We ran DFT (r2SCAN) on ScH₂Cl(112̄0) (#191) (7.1 Å thick film) (remark: doubtful: it includes the strain energy of another functional's geometry) and found that its surface formation energy is 0.50 J/m^2.